We ran r2SCAN meta-GGA on the (100) facet of Fe3Ir (No. 59) (8.0-Å-thick slab) and found that its DOS near EF (about ±0.2 eV) is 0.802 states/eV per atom, its degree of spin polarisation around EF is -52.60 % and its largest local magnetic moment (spin contribution) is 3.200 Bohr magnetons.
We ran rVV10 on Mn2SSe2 (No. 166) and found that its DOS near EF (about ±0.2 eV) is 0.547 states/eV per atom, its degree of spin polarisation around EF is 17.42 %, its largest local magnetic moment (spin contribution) is 3.649 Bohr magnetons, its magnetocrystalline anisotropy K per atom (K > 0 for an easy axis) is -0.039 meV/atom, its MAE density (easy axis if positive) is -0.317 MJ/m³ and its orbital magnetic moment of the most magnetic element is 0.021 Bohr magnetons.
We ran MS-PBEl on a film, in (101) orientation, of RhSn2 (thickness ≈ 11 Å, Ge substituted for the outermost Sn) and found that its DOS near EF (about ±0.2 eV) is 0.535 states/eV per atom.
We ran DFT (PBEsol) on the (11-20) facet of YScSe2 (No. 160) (3.8-Å-thick slab) and found that its DOS near EF (about ±0.2 eV) is 0.906 states/eV per atom.
We ran HSE06 hybrid DFT on the (001) facet of rock-salt InAs (11.3-Å-thick slab) (remark: doubtful) and found that its DOS near EF (about ±0.2 eV) is 0.434 states/eV per atom.
We ran r2SCAN meta-GGA on the (110) facet of fcc RuH (5.6-Å-thick slab) and found that its DOS near EF (about ±0.2 eV) is 0.693 states/eV per atom.
When the (100) facet of Ta4W (No. 87) (3.6-Å-thick slab) is calculated with rVV10, the DOS near EF (about ±0.2 eV) is 1.292 states/eV per atom.
When the (110) facet of TiTaNbRu3 (No. 99) (6.5-Å-thick slab) is calculated with vdW-DF2 (remark: doubtful), the DOS near EF (about ±0.2 eV) is 0.890 states/eV per atom.
We ran DFT (PBEsol) on the (101) facet of Ti5AlSn2 (No. 140) (11.5-Å-thick slab) and found that its DOS near EF (about ±0.2 eV) is 1.266 states/eV per atom.
We ran SOGGA on ScCu2Al (No. 225) and found that its DOS near EF (about ±0.2 eV) is 0.387 states/eV per atom and its Fermi-surface average of vF is 5.621 10⁵ m/s.
When the (110) facet of BaLa3 (No. 123) (5.2-Å-thick slab) is calculated with r2SCAN meta-GGA, the DOS near EF (about ±0.2 eV) is 1.673 states/eV per atom.
When TiRhP (No. 189) is calculated with DFT (PBEsol), the DOS near EF (about ±0.2 eV) is 0.545 states/eV per atom, the GH is 106.9 GPa, the aggregate Young's modulus Y (VRH) is 276.9 GPa, the elastic constant C11 is 378.0 GPa, the elastic constant C12 is 159.5 GPa and the elastic constant C13 is 157.2 GPa.
We ran DFT (PBEsol) on YZr2Ga (Cmcm) and found that its DOS near EF (about ±0.2 eV) is 1.032 states/eV per atom, its GH is 31.17 GPa, its aggregate Young's modulus Y (VRH) is 82.74 GPa, its Poisson's ratio (Voigt–Reuss–Hill average) is 0.327, its longitudinal sound velocity vl (polycrystalline) is 4.410 km s⁻¹ and its S-wave velocity of the polycrystalline material is 2.235 km s⁻¹.
When the (100) facet of CuZn2Al (No. 139) (7.5-Å-thick slab) is calculated with DFT (PBEsol) (remark: doubtful), the DOS near EF (about ±0.2 eV) is 0.439 states/eV per atom.
When the (110) surface of Ti8Ta (I4/mmm) (18.4 Å film) is calculated with HSE06 hybrid DFT, the DOS near EF (about ±0.2 eV) is 1.279 states/eV per atom.
When the (110) surface of Fe5Pt2Pd2Ni (P4mm) (5.6 Å film) is calculated with r2SCAN meta-GGA, the DOS near EF (about ±0.2 eV) is 0.710 states/eV per atom and the largest local magnetic moment (spin contribution) is 3.481 Bohr magnetons.
When a sheet of VCl3 (R-3) (1 layer) is calculated with rev-vdW-DF2, the DOS near EF (about ±0.2 eV) is 0.992 states/eV per atom, the degree of spin polarisation around EF is 100 % and the largest local magnetic moment (spin contribution) is 1.843 Bohr magnetons.
When ErCuGe (No. 186) is calculated with DFT (PBEsol) (remark: doubtful), the DOS near EF (about ±0.2 eV) is 2.268 states/eV per atom.
When the (110) facet of TaW2Mo8 (No. 12) (4.1-Å-thick slab) is calculated with DFT (PBEsol), the DOS near EF (about ±0.2 eV) is 0.972 states/eV per atom.
When Cu3Al4 (No. 166) is calculated with r2SCAN+D3(BJ), the DOS near EF (about ±0.2 eV) is 0.306 states/eV per atom.
We ran r2SCAN meta-GGA on the (111) facet of Ca2Rh6B (No. 225) (14.0-Å-thick slab) and found that its DOS near EF (about ±0.2 eV) is 0.708 states/eV per atom.
We ran r2SCAN meta-GGA on the (11-20) surface of VTi3C3N (R3m) (7.5 Å film) and found that its DOS near EF (about ±0.2 eV) is 0.344 states/eV per atom.
We ran DFT (PBEsol) on Sc2ZnGa (No. 225) and found that its DOS near EF (about ±0.2 eV) is 0.674 states/eV per atom and its Fermi-surface average of vF is 3.037 10⁵ m/s.
When PtV2S6 (No. 12) is calculated with r2SCAN meta-GGA, the DOS near EF (about ±0.2 eV) is 0.177 states/eV per atom.